{"formula": "elementary step CH₃CH₂I* → CH₂CH₂I* + H* on Ru(0001) precovered with 1.9 cyclopentadienyl groups per nm²", "case": "supercell area of 1.59 nm²", "xc": "rev-vdW-DF2", "remark": "this method missed its lab check on clean surfaces' barriers; the saddle is mainly another motion than the bond's breaking; a reactant or product has no intact minimum; further bonds break past the saddle", "activation barrier from the adsorbed reactant [eV]": 0.13}
{"formula": "CH₄ adsorbed on fluorinated α-Al₂O₃(1-102) with 8.2 terminal F and 8.2 bridging F per nm²", "case": "molecular adsorption, coverage 0.82 nm⁻²", "xc": "r2SCAN+rVV10", "remark": "the surface is metastable, as it has a lower form", "deformation energy of the surface [eV]": 0.00, "deformation energy of the adsorbate [eV]": 0.00, "interaction energy of the deformed adsorbate and surface [eV]": -0.13, "nonlocal dispersion term of the adsorption energy [eV]": -0.09, "zero-point energy change on adsorption [eV]": 0.02, "highest harmonic wavenumber of the adsorbate [cm-1]": 3156}
{"formula": "structurally rearranged, initially clean (001) face of monoclinic ZrO₂ that has adsorbed 2.8 HBr molecules per square nanometer", "case": "1.07 nm² supercell", "xc": "HSE06//r2SCAN+rVV10", "remark": "a rebuilt layer, which a real surface needn't reach", "highest occupied level of the slab's upper half (relative to vacuum) [eV]": -7.86, "lowest unoccupied level of the slab's upper half (relative to vacuum) [eV]": -3.18}
{"formula": "amorphous-phase La₂Si₂O₇", "case": "reaction La-O + CH3OH → La-OCH3 + H-O of one molecule with one La-O bond, at a representative 2.64 Å La–O bond, with the attacked La coordinated by 8 O, and the leaving O by 1 Si and 3 La at 94°, 98° and 113° to that bond", "xc": "r2SCAN+rVV10", "remark": "this method missed its lab check on reaction energies; a learned potential made the glass; other bonds change too; the search is unsure in glasses with a metal", "reaction energy (from the free gas and the empty glass, negative if favourable) [eV]": 1.31}